Task: estimate the r2SCAN result for a Zn atom (bonded to 4 O; 3.31 Å from the defect) at interstitial H (charge -1; as a hydroxyl; nearest metals Ga at 2.4 Å, Zn at 2.5 Å, Ga at 2.7 Å, Zn at 2.8 Å and Ga at 2.9 Å) in amorphous Ga-Zn oxide (Ga:Zn = 2:1) (remark: not checked against measurements; a learned potential made the glass; metals trap two of the electrons; includes a lasting rearrangement of the glass; without the cell's charged background, about 0.2 eV higher per unit of positive charge; with the core hole its sign may differ).
Answer: initial-state contribution to the Zn 1s binding energy shift from the average over Zn atoms in the defect-free film 0.16 eV and change in the atom's initial-state Zn 1s binding energy on introducing the defect 0.20 eV

Q: What does r2SCAN give for a Zn atom (bonded to 5 O; 2.64 Å from the defect) at an O vacancy holding one H (charge -1; as H on metal; the missing O was bonded to 1 In, 2 Ga and 1 Zn; nearest metals Ga at 1.8 Å, In at 1.9 Å, Ga at 2.3 Å, Zn at 2.3 Å and Ga at 3.5 Å) in amorphous 3:2:1 indium-gallium-zinc oxide (remark: not checked against measurements; a learned potential made the glass; metals trap two of the electrons, and in HSE06 such forms are almost never as stable as charge +1; without the cell's charged background, about 0.2 eV higher per unit of positive charge; with the core hole its sign may differ)?
A: The initial-state contribution to the Zn 1s binding energy shift from the average over Zn atoms in the defect-free film is -0.10 eV and the change in the atom's initial-state Zn 1s binding energy on introducing the defect is -0.08 eV.

Task: estimate the r2SCAN result for a Zn atom (bonded to 4 O; 3.77 Å from the defect) at an O vacancy (charge +2; the missing O was bonded to 2 In and 2 Zn; nearest metals In at 2.3 Å, In at 2.6 Å, Zn at 2.7 Å, Zn at 3.0 Å and Zn at 3.1 Å) in amorphous 2:1:3 indium-gallium-zinc oxide (remark: not checked against measurements; a learned potential made the glass; without the cell's charged background, about 0.2 eV higher per unit of positive charge; with the core hole its sign may differ).
Answer: initial-state contribution to the Zn 1s binding energy shift from the average over Zn atoms in the defect-free film 0.10 eV and change in the atom's initial-state Zn 1s binding energy on introducing the defect 0.18 eV

Q: What does r2SCAN give for a Zn atom (bonded to 3 O; 3.28 Å from the defect) at an O vacancy (charge +2; the missing O was bonded to 1 Ga and 3 Zn; nearest metals Zn at 2.3 Å, Zn at 2.8 Å, Zn at 3.3 Å, Zn at 3.3 Å and Zn at 3.6 Å) in amorphous gallium zinc oxide with an atomic Ga:Zn ratio of 1:2 (remark: not checked against measurements; a learned potential made the glass; includes a lasting rearrangement of the glass; without the cell's charged background, about 0.2 eV higher per unit of positive charge; with the core hole its sign may differ)?
A: The initial-state contribution to the Zn 1s binding energy shift from the average over Zn atoms in the defect-free film is 0.24 eV and the change in the atom's initial-state Zn 1s binding energy on introducing the defect is -0.26 eV.

Task: estimate the r2SCAN result for a Zn atom (bonded to 4 O; 2.70 Å from the defect) at interstitial H (charge -1; as a hydroxyl; nearest metals Zn at 2.6 Å, Zn at 2.7 Å, Zn at 2.9 Å, Ga at 3.0 Å and In at 3.2 Å) in amorphous 1:3:6 indium-gallium-zinc oxide (remark: not checked against measurements; a learned potential made the glass; it may ionize in a larger cell; metals trap two of the electrons, and in HSE06 such forms are almost never as stable as charge +1; without the cell's charged background, about 0.2 eV higher per unit of positive charge; with the core hole its sign may differ).
Answer: initial-state contribution to the Zn 1s binding energy shift from the average over Zn atoms in the defect-free film 0.39 eV and change in the atom's initial-state Zn 1s binding energy on introducing the defect 0.13 eV

Task: estimate the r2SCAN result for a Zn atom (bonded to 4 O; 3.07 Å from the defect) at an O vacancy (charge +2; the missing O was bonded to 2 In and 1 Zn; nearest metals Zn at 2.3 Å, In at 2.3 Å, In at 2.5 Å, Zn at 3.0 Å and Zn at 3.1 Å) in amorphous indium zinc oxide with an atomic In:Zn ratio of 5:1 (remark: not checked against measurements; a learned potential made the glass; without the cell's charged background, about 0.2 eV higher per unit of positive charge; with the core hole its sign may differ).
Answer: initial-state contribution to the Zn 1s binding energy shift from the average over Zn atoms in the defect-free film -0.29 eV and change in the atom's initial-state Zn 1s binding energy on introducing the defect -0.04 eV

Q: What does r2SCAN give for a Zn atom (bonded to 4 O; 2.84 Å from the defect) at interstitial H (charge -1; as a hydroxyl; nearest metals Ga at 2.4 Å, Ga at 2.8 Å, Zn at 2.8 Å, In at 2.9 Å and In at 3.1 Å) in amorphous 2:3:1 indium-gallium-zinc oxide (remark: not checked against measurements; a learned potential made the glass; it may ionize in a larger cell; metals trap two of the electrons, and in HSE06 such forms are almost never as stable as charge +1; includes a lasting rearrangement of the glass; without the cell's charged background, about 0.2 eV higher per unit of positive charge; with the core hole its sign may differ)?
A: The initial-state contribution to the Zn 1s binding energy shift from the average over Zn atoms in the defect-free film is -0.25 eV and the change in the atom's initial-state Zn 1s binding energy on introducing the defect is 0.02 eV.

Task: estimate the r2SCAN result for a Zn atom (bonded to 6 O; to 5 O without the defect; 2.80 Å from the defect) at interstitial H (charge -1; as a hydroxyl; nearest metals Zn at 2.4 Å, Zn at 2.5 Å, Ga at 2.6 Å, Ga at 2.7 Å and Zn at 2.7 Å) in amorphous gallium zinc oxide with an atomic Ga:Zn ratio of 1:1 (remark: not checked against measurements; a learned potential made the glass; metals trap two of the electrons; includes a lasting rearrangement of the glass; without the cell's charged background, about 0.2 eV higher per unit of positive charge; with the core hole its sign may differ).
Answer: initial-state contribution to the Zn 1s binding energy shift from the average over Zn atoms in the defect-free film -0.54 eV and change in the atom's initial-state Zn 1s binding energy on introducing the defect -0.25 eV

Q: What does r2SCAN give for a Zn atom (bonded to 4 O; 2.99 Å from the defect) at two interstitial H from a split H2 (charge 0; as one H on metal and a hydroxyl; the metals nearest to either H are Zn at 1.6 Å, Zn at 2.3 Å, Zn at 2.4 Å, Zn at 2.4 Å and Zn at 2.6 Å) in amorphous indium zinc oxide with an atomic In:Zn ratio of 1:3 (remark: not checked against measurements; a learned potential made the glass; with the core hole its sign may differ)?
A: The initial-state contribution to the Zn 1s binding energy shift from the average over Zn atoms in the defect-free film is -0.14 eV and the change in the atom's initial-state Zn 1s binding energy on introducing the defect is -0.01 eV.

Q: What does r2SCAN give for a Zn atom (bonded to 4 O; 3.88 Å from the defect) at an O vacancy holding one H (charge -1; as H on metal; the missing O was bonded to 1 In, 2 Ga and 1 Zn; nearest metals Ga at 1.6 Å, Ga at 1.6 Å, Zn at 2.1 Å, In at 2.1 Å and In at 3.7 Å) in amorphous In-Ga-Zn oxide (In:Ga:Zn = 2:1:1) (remark: not checked against measurements; a learned potential made the glass; it may ionize in a larger cell; metals trap two of the electrons, and in HSE06 such forms are almost never as stable as charge +1; without the cell's charged background, about 0.2 eV higher per unit of positive charge; with the core hole its sign may differ)?
A: The initial-state contribution to the Zn 1s binding energy shift from the average over Zn atoms in the defect-free film is 0.07 eV and the change in the atom's initial-state Zn 1s binding energy on introducing the defect is -0.25 eV.

Task: estimate the r2SCAN result for a Zn atom (bonded to 5 O; 3.13 Å from the defect) at interstitial H (charge +1; as a hydroxyl; nearest metals Ga at 2.4 Å, Ga at 2.4 Å, Ga at 2.6 Å, Zn at 2.7 Å and Zn at 3.1 Å) in amorphous gallium zinc oxide with an atomic Ga:Zn ratio of 5:1 (remark: not checked against measurements; a learned potential made the glass; without the cell's charged background, about 0.2 eV higher per unit of positive charge; with the core hole its sign may differ).
Answer: initial-state contribution to the Zn 1s binding energy shift from the average over Zn atoms in the defect-free film 0.18 eV and change in the atom's initial-state Zn 1s binding energy on introducing the defect 0.28 eV

Q: What does r2SCAN give for a Zn atom (bonded to 4 O; 2.72 Å from the defect) at an O vacancy (charge +2; the missing O was bonded to 1 In, 1 Ga and 1 Zn; nearest metals In at 2.3 Å, Zn at 2.7 Å, Zn at 2.7 Å, Ga at 3.2 Å and Ga at 3.4 Å) in amorphous 4:2:3 indium-gallium-zinc oxide (remark: not checked against measurements; a learned potential made the glass; includes a lasting rearrangement of the glass; without the cell's charged background, about 0.2 eV higher per unit of positive charge; with the core hole its sign may differ)?
A: The initial-state contribution to the Zn 1s binding energy shift from the average over Zn atoms in the defect-free film is 0.56 eV and the change in the atom's initial-state Zn 1s binding energy on introducing the defect is 0.20 eV.

Task: estimate the r2SCAN result for a Zn atom (bonded to 5 O and 1 H; to 4 O without the defect; 1.99 Å from the defect) at interstitial H (charge -1; as H on metal; nearest metals In at 1.9 Å, Zn at 2.0 Å, In at 2.2 Å, In at 3.0 Å and In at 3.4 Å) in amorphous In-Zn oxide (In:Zn = 1:1) (remark: not checked against measurements; a learned potential made the glass; usually not the lowest form at this charge; includes a lasting rearrangement of the glass; without the cell's charged background, about 0.2 eV higher per unit of positive charge; with the core hole its sign may differ).
Answer: initial-state contribution to the Zn 1s binding energy shift from the average over Zn atoms in the defect-free film -0.20 eV and change in the atom's initial-state Zn 1s binding energy on introducing the defect -0.03 eV

Task: estimate the r2SCAN result for a Zn atom (bonded to 4 O; 2.92 Å from the defect) at an O vacancy (charge 0; the missing O was bonded to 2 In and 2 Zn; nearest metals In at 1.5 Å, Zn at 1.9 Å, Zn at 2.4 Å, In at 2.5 Å and Zn at 2.9 Å) in amorphous indium zinc oxide with an atomic In:Zn ratio of 1:2 (remark: not checked against measurements; a learned potential made the glass; includes a lasting rearrangement of the glass; with the core hole its sign may differ).
Answer: initial-state contribution to the Zn 1s binding energy shift from the average over Zn atoms in the defect-free film -0.09 eV and change in the atom's initial-state Zn 1s binding energy on introducing the defect 0.17 eV

Task: estimate the r2SCAN result for a Zn atom (bonded to 4 O; 3.79 Å from the defect) at an O vacancy (charge +2; the missing O was bonded to 1 In and 2 Zn; nearest metals In at 2.1 Å, Zn at 2.3 Å, Zn at 2.4 Å, Zn at 3.1 Å and Zn at 3.1 Å) in amorphous indium zinc oxide with an atomic In:Zn ratio of 1:5 (remark: not checked against measurements; a learned potential made the glass; without the cell's charged background, about 0.2 eV higher per unit of positive charge; with the core hole its sign may differ).
Answer: initial-state contribution to the Zn 1s binding energy shift from the average over Zn atoms in the defect-free film 0.26 eV and change in the atom's initial-state Zn 1s binding energy on introducing the defect 0.07 eV

Q: What does r2SCAN give for a Zn atom (bonded to 5 O; 3.84 Å from the defect) at an O vacancy (charge +2; the missing O was bonded to 1 Ga and 3 Zn; nearest metals Zn at 1.8 Å, Zn at 2.1 Å, Zn at 2.3 Å, Ga at 2.5 Å and Zn at 3.2 Å) in amorphous Ga-Zn oxide (Ga:Zn = 1:5) (remark: not checked against measurements; a learned potential made the glass; without the cell's charged background, about 0.2 eV higher per unit of positive charge; with the core hole its sign may differ)?
A: The initial-state contribution to the Zn 1s binding energy shift from the average over Zn atoms in the defect-free film is -0.09 eV and the change in the atom's initial-state Zn 1s binding energy on introducing the defect is 0.17 eV.

Task: estimate the r2SCAN result for a Zn atom (bonded to 4 O; 3.75 Å from the defect) at an O vacancy with one H 3.4 Å away (charge -1; as H on metal; the missing O was bonded to 1 Ga and 3 Zn; the metals nearest to the vacant site are Zn at 1.5 Å, Ga at 1.6 Å, Zn at 2.8 Å, Zn at 3.3 Å and Zn at 3.4 Å) in amorphous 1:1:2 indium-gallium-zinc oxide (remark: not checked against measurements; a learned potential made the glass; metals trap two of the electrons, and in HSE06 such forms are almost never as stable as charge +1; without the cell's charged background, about 0.2 eV higher per unit of positive charge; with the core hole its sign may differ).
Answer: initial-state contribution to the Zn 1s binding energy shift from the average over Zn atoms in the defect-free film 0.24 eV and change in the atom's initial-state Zn 1s binding energy on introducing the defect 0.23 eV

Q: What does r2SCAN give for a Zn atom (neighbours O at 1.91, 1.98, 2.07, 2.07 and 2.19 Å; nearest metal Zn at 2.83 Å) in amorphous In-Ga-Zn oxide (In:Ga:Zn = 1:1:4) (defect-free, quenched sample 6) (remark: not checked against measurements; a learned potential made the glass)?
A: The initial-state contribution to the Zn 1s binding energy shift from the average over Zn atoms in the defect-free film is -0.57 eV.

Task: estimate the r2SCAN result for a Zn atom (bonded to 4 O; 3.79 Å from the defect) at an O vacancy with one H 4.0 Å away (charge -1; as H on metal; the missing O was bonded to 1 In, 1 Ga and 1 Zn; the metals nearest to the vacant site are Ga at 1.4 Å, In at 1.7 Å, Zn at 2.2 Å, Zn at 3.3 Å and In at 3.5 Å) in non-crystalline InGaZnO4 (remark: not checked against measurements; a learned potential made the glass; metals trap two of the electrons, and in HSE06 such forms are almost never as stable as charge +1; without the cell's charged background, about 0.2 eV higher per unit of positive charge; with the core hole its sign may differ).
Answer: initial-state contribution to the Zn 1s binding energy shift from the average over Zn atoms in the defect-free film 0.03 eV and change in the atom's initial-state Zn 1s binding energy on introducing the defect 0.19 eV

Q: What does r2SCAN give for a Zn atom (bonded to 4 O; 3.84 Å from the defect) at interstitial H (charge -1; as a hydroxyl; nearest metals Ga at 2.4 Å, Zn at 2.6 Å, In at 3.0 Å, Ga at 3.1 Å and Ga at 3.5 Å) in amorphous 1:2:1 indium-gallium-zinc oxide (remark: not checked against measurements; a learned potential made the glass; it may ionize in a larger cell; metals trap two of the electrons, and in HSE06 such forms are almost never as stable as charge +1; without the cell's charged background, about 0.2 eV higher per unit of positive charge; with the core hole its sign may differ)?
A: The initial-state contribution to the Zn 1s binding energy shift from the average over Zn atoms in the defect-free film is -0.77 eV and the change in the atom's initial-state Zn 1s binding energy on introducing the defect is -0.56 eV.

Q: What does r2SCAN give for a Zn atom (neighbours O at 1.89, 1.98, 1.99 and 1.99 Å; nearest metal In at 3.03 Å) in amorphous 10:1:1 indium-gallium-zinc oxide (defect-free, melt-quenched sample 7) (remark: not checked against measurements; a learned potential made the glass)?
A: The initial-state contribution to the Zn 1s binding energy shift from the average over Zn atoms in the defect-free film is 0.34 eV.

Q: What does r2SCAN give for a Zn atom (bonded to 4 O; 2.98 Å from the defect) at interstitial H (charge +1; as a hydroxyl; nearest metals In at 2.7 Å, Zn at 2.9 Å, In at 3.0 Å, Zn at 3.0 Å and In at 3.0 Å) in amorphous In-Ga-Zn oxide (In:Ga:Zn = 2:2:1) (remark: not checked against measurements; a learned potential made the glass; includes a lasting rearrangement of the glass; without the cell's charged background, about 0.2 eV higher per unit of positive charge; with the core hole its sign may differ)?
A: The initial-state contribution to the Zn 1s binding energy shift from the average over Zn atoms in the defect-free film is 0.20 eV and the change in the atom's initial-state Zn 1s binding energy on introducing the defect is -0.01 eV.

Task: estimate the r2SCAN result for a Zn atom (bonded to 4 O; 3.82 Å from the defect) at an O vacancy holding two H (charge +2; as one H on metal and a hydroxyl; the missing O was bonded to 3 In and 1 Zn; nearest metals In at 2.1 Å, In at 2.3 Å, Zn at 2.3 Å, In at 2.6 Å and Ga at 3.3 Å) in amorphous In-Ga-Zn oxide (In:Ga:Zn = 4:1:1) (remark: not checked against measurements; a learned potential made the glass; without the cell's charged background, about 0.2 eV higher per unit of positive charge; with the core hole its sign may differ).
Answer: initial-state contribution to the Zn 1s binding energy shift from the average over Zn atoms in the defect-free film 0.47 eV and change in the atom's initial-state Zn 1s binding energy on introducing the defect 0.48 eV

Q: What does r2SCAN give for a Zn atom (bonded to 5 O; 3.19 Å from the defect) at an O vacancy holding one H (charge +1; as H on metal; the missing O was bonded to 1 In, 2 Ga and 1 Zn; nearest metals Ga at 1.8 Å, In at 2.3 Å, Ga at 2.8 Å, Zn at 2.9 Å and Zn at 3.2 Å) in amorphous 1:4:1 indium-gallium-zinc oxide (remark: not checked against measurements; a learned potential made the glass; without the cell's charged background, about 0.2 eV higher per unit of positive charge; with the core hole its sign may differ)?
A: The initial-state contribution to the Zn 1s binding energy shift from the average over Zn atoms in the defect-free film is 0.16 eV and the change in the atom's initial-state Zn 1s binding energy on introducing the defect is 0.07 eV.